Calculated properties

DFT-PBE predicts that rhombohedral ZnAl in R-3m, no. 166 (+3% biaxial strain in the (0001) plane) (remark: without LO-TO splitting) has an ω_max(Γ) of 274 cm⁻¹.
DFT-PBE predicts that tetragonal CrTiN₂ in P4/mmm, no. 123 has an elastic stiffness constant C12 of 174.9 GPa, an elastic stiffness constant C13 of 103.5 GPa, an elastic stiffness constant C33 of 587.7 GPa, an elastic stiffness constant C44 of 126.7 GPa, a largest local magnetic moment (spin contribution) of 2.431 Bohr magnetons and a Hill-averaged Poisson ratio of 0.237.